First-principles data

compound	symmetry	system	functional	remark	result
a shorted capacitor of tetragonal (P4mm) BaTiO3 (001) between Ni-ended NiAl(001) electrodes	-	16 cation planes thick, ending in TiO2 below and BaO above, CsCl-type NiAl strained to fit the film, abrupt single-domain model, polarized toward the top interface, reached by spontaneous reversal from the opposite polarity, planes counted from the interface that the polarization points away from	r2SCAN+rVV10	not checked against measurements	layer-projected DOS at the Fermi energy, cation layer 1 0.23 per eV per cation; layer-projected DOS at the Fermi energy, cation layer 2 0.0051 per eV per cation; layer-projected DOS at the Fermi energy, cation layer 3 0.015 per eV per cation; layer-projected DOS at the Fermi energy, cation layer 4 0.00022 per eV per cation; layer-projected DOS at the Fermi energy, cation layer 5 0.00086 per eV per cation; layer-projected DOS at the Fermi energy, cation layer 6 9.4e-06 per eV per cation
amorphous In-Ga-Zn-O (In:Ga:Zn = 4:2:3)	-	Zn atom (bonded to 4 O at 1.86 to 2.13 Å), defect-free, quenched sample 6	r2SCAN with semicore states	such values missed their lab check; a learned potential made the glass	QCC C_Q for Zn-67 30.9 MHz
a-HfO2 (6.7 OH/nm²)	-	reaction O-[C4H12NSi]* + Hf(NMe2)4 → O-Hf(NMe2)3* + [C4H12NSi]NMe2 (Hf(NMe2)4 = tetrakis(dimethylamido)hafnium) at a full inhibitor layer of bis(dimethylamino)dimethylsilane (bound by SiMe2(NMe2)2 + H* → SiC4H12N* + C2H7N; 1.7 per nm²), 1.19 nm² cell	rev-vdW-DF2//r2SCAN+rVV10	not checked against measurements; one patch of a glass that a learned potential made; other bonds change too	ΔE_rxn (separated reactants → adsorbed products) 0.34 eV; overall reaction energy, separated reactants to separated products -0.28 eV
Ga dangling bond back-bonded to three N atoms near the Al2O3/Al0.25Ga0.75N(0001) interface	-	0.9 Å into the Al0.25Ga0.75N from interface 1, the Ga face, (0001), of Al0.25Ga0.75N against Al2O3, total charge 0, reaction: Ga-H + H2O → Ga-OH + H2	RPBE	one path at one site in one model; not checked against measurements	forward activation energy 0.92 eV
polar orthorhombic ZrO2 (space group 29) with a cation-site Ti fraction of 6.25%	-	(001) film at -1% biaxial strain, one quasi-random Zr30Ti2O64 cell, single domain, axis 1 the long one and 3 along the polarization as counted from fluorite	r2SCAN	not checked against measurements	elastic stiffness constant C44 85 GPa; elastic stiffness constant C55 80 GPa; elastic stiffness constant C66 126 GPa
the gas-phase ligand exchange MoOF4 + SiH2Cl2 → MoOClF3 + SiH2ClF	-	-	CCSD(T)//ωB97X-D3(BJ)	not checked against measurements	reaction enthalpy ΔHr (298 K) -32.5 kJ/mol
α-Al2O3	R-3c	Sb on Al's site, charge -3, spin 1/2, about C1 symmetry, nucleus: O with 4 Al at 1.82 to 2.00 Å, 3.0 Å from the atom with the most spin	r2SCAN on HSE06 geometries	this charge is never the stable one; in a test radical the isotropic part was over 25% off the all-electron value	a_iso(¹⁷O) -104 MHz; ¹⁷O axial hyperfine parameter b with A∥ = a + 2b -7.63 MHz
Ta at the Σ11 (113)[1-10] symmetric tilt grain boundary in fcc Rh	-	1.19 solute atoms per nm²	RPBE	the same calculation in r2SCAN missed its lab check; the solute's site lies off the boundary plane	segregation energy at the most stable site, relative to the most stable site in bulk Rh (negative = bound) -0.02 eV
rutile TiO2 with 2 Ti replaced by In and 1 by Mo in a supercell of 8 formula units	-	lowest arrangement found, stress-free, space group Imm2, the ideal rutile cell's axes a ≤ b	PBEsol on r2SCAN+rVV10 geometries	this method missed its lab check	electronic contribution to the permittivity along a 5.86; optical dielectric constant along the b axis 5.86; high-frequency dielectric constant along c 6.56
H atom loss from gaseous As2H4 to form AsH2AsH	-	parent molecule: diarsane	r2SCAN-D4//ωB97X-D3(BJ)	not checked against measurements	bond dissociation energy at 0 K 2.97 eV
gas-phase reaction WO2(OEt)2 → WO2(OEt) + OEt	-	-	PBE0-D3(BJ)	not checked against measurements	bond dissociation enthalpy at 298 K 429.9 kJ/mol; entropy of reaction at 298 K and 1 bar 190 J/(mol K)
a single Pd adatom at a close-packed step of W(110)	-	-	transition-state theory on r2SCAN+rVV10	this method missed its lab check on barriers; the slab's magnetism may be an artefact	per-path rate constant for interlayer hopping down the step at 25 °C 0.11 s⁻¹; per-path rate constant for interlayer hopping down the step at 100 °C 45 s⁻¹; per-path rate constant for interlayer hopping down the step at 250 °C 44000 s⁻¹; per-path rate constant for interlayer hopping down the step at 400 °C 2e+06 s⁻¹
amorphous In-Ga-Zn-O (In:Ga:Zn = 2:1:1)	-	In atom (neighbours O at 2.03, 2.04, 2.14, 2.24 and 2.34 Å; nearest metal Ga at 3.03 Å), defect-free, quenched sample 6	r2SCAN ΔSCF	not checked against measurements; a learned potential made the glass	In 3d core-level binding energy shift relative to the In average in the defect-free film -0.01 eV
a-InGaZnO4 (6.9 OH/nm²)	-	reaction C4H9S* → C4H8 + S* + H* at a full inhibitor layer of butanethiol (bound by BuSH + OH* → C4H9S* + H2O; 5.2 per nm²), 1.16 nm² cell	transition-state theory on optB88-vdW//r2SCAN+rVV10	r2SCAN+rVV10 missed its lab check on layers' densities and losses; one patch of a glass that a learned potential made; other bonds change too; the slab has a lower form; with estimated vibrations	250 °C rate constant in the forward direction, as log10(k/s⁻¹) -3.9
amorphous MoO3 with 4.1 OH per nm² (a model of molybdenum's native oxide)	-	reaction O-H* + hexyne → O-(hexyne·H)* (hexyne = 3-hexyne), 1.46 nm² cell, gas at 10 Pa	transition-state theory on optB88-vdW//r2SCAN+rVV10	r2SCAN+rVV10 missed its lab check on sticking probabilities; a structure isn't fully relaxed; one patch of a glass that a learned potential made	common logarithm of the rate coefficient for the reverse process (per second) at 250 °C -3.3
single N atom inserted into amorphous MoN	-	mean over cells, at the most stable site	r2SCAN	a most stable site has a host atom moved to another place, and a lower one may have been missed; a learned potential made the glass	distance from N to the nearest host atom 1.98 Å; coordination number of N 4
amorphous In-Ga oxide (In:Ga = 1:2)	-	Ga atom (bonded to 5 O; 3.89 Å from the defect) at interstitial H (charge -1; as H on metal; nearest metals Ga at 1.5 Å, Ga at 2.2 Å, Ga at 2.8 Å, Ga at 3.1 Å and Ga at 3.7 Å)	r2SCAN	such values missed their lab check; a learned potential made the glass; usually not the lowest form at this charge; includes a lasting rearrangement of the glass; the sign means little, as η is near 1	NQCC C_Q for Ga-71 -15.3 MHz; asymmetry parameter η of the electric field gradient tensor 0.96
Si2N2O	Cmc21	C on N's site next to a vacancy of O, charge +2, spin 1/2, about C1 symmetry, nucleus: Si with 1 O at 1.62 Å, 2 N at 1.72 Å and 1 C at 1.81 Å, 1.81 Å from the atom with the most spin	HSE06	-	N↑ − N↓ in the atom's Voronoi cell 0.014 electrons; net s-electron spin within the atom's projector augmented-wave sphere -0.004 electrons; PAW-sphere p spin population of the atom -0.006 electrons; d-orbital spin population in the atom's PAW sphere 0.008 electrons
C2H4* → CH2CH* + H* on Ir(111)	-	-	rev-vdW-DF2	-	C–H distance in the transition state, breaking bond 1.48 Å; TS imaginary mode frequency with a frozen slab (absolute value) 682 cm^-1; net atomic Bader charges summed over the adsorbate in the transition state -0.15 e; ZPE correction to the forward barrier -0.14 eV
pristine Ta(110)	-	ordered monolayer of the carboxylic acid C19H38O2 (R-COOH → RCOO* + ½ H2, R = octadecyl)	BEEF-vdW on rev-vdW-DF2 geometries	not checked against measurements; a small difference, which magnifies errors; at one density or more, a carboxylate has bent over, and binds through its carbon too	reaction energy ΔEr per molecule inserted into the monolayer (from 3.72 to 4.35 molecules/nm², negative if downhill) -7.6 eV; reaction energy ΔEr per molecule inserted into the monolayer (from 4.35 to 5.21 molecules/nm², negative if downhill) 0.2 eV
B occupying Si sites at the coincidence-lattice interface of tetragonal WSi2(110) against N-terminated TiN(111)	-	substituting on the most compressed Si site, one solute atom per 0.71 nm², matched at 4:9 surface cells, rotated by 0.2°, TiN strained by 1.2% and 0.4%	r2SCAN	not checked against measurements; an idealized interface, with no sites tried inside the TiN	segregation energy from substitutional solution in the WSi2 bulk (negative when the solute is bound) 0.25 eV
free-standing (001)-cut membrane of rutile-structured TiO2 (P42/mnm) comprising 5 cationic layers	-	bare	r2SCAN+rVV10	not checked against measurements	average Bader charge per cation in cation layer 1 from each surface, both sides averaged 2.22 e; average Bader charge per cation in cation layer 2 from each surface, both sides averaged 2.34 e; average Bader charge per cation in cation layer 3 from each surface, both sides averaged 2.31 e
gaseous tetraethoxotitanium (Ti(OEt)4)	-	C atom (bonded to 2 H, O and C; one of 4 alike), isolated molecule	r2SCAN ΔSCF on r2SCAN+rVV10 geometries	-	C 1s binding energy (referenced to the vacuum level, calibrated to one measured line) 291.83 eV; C 1s core-level shift with respect to C bound to 4 H atoms in gaseous CH4 0.99 eV; initial-state contribution to the carbon 1s chemical shift from carbon with 4 bonded hydrogen neighbours in CH4 vapour 1.89 eV; final-state contribution to the C 1s core-level shift relative to C bonded to 4 H in gas-phase CH4 -0.90 eV
Cl-terminated Si0.5Ge0.5(100)-(2×1) surface with one Cl per dimer atom	-	etch step (*Ge)(*Si)SiCl2 + HCl(g) → (*Ge)SiCl3 + *SiH (HCl breaking the Si-Si back bond; once the site has reacted with 1 Cl2), 1.22 nm² cell	r2SCAN+rVV10	includes the strain of a crowded layer; one random arrangement of the alloy	Si-Cl separation at the saddle point (bond formed in the reaction) 2.42 Å; Si-H separation at the saddle point (bond formed in the reaction) 2.15 Å; chlorine-hydrogen distance in the transition-state geometry, for the bond that breaks 1.36 Å; Si-Si distance at the transition state, a bond that the reaction breaks 3.17 Å; lower bound on the imaginary frequency of the first-order saddle point 357 cm^-1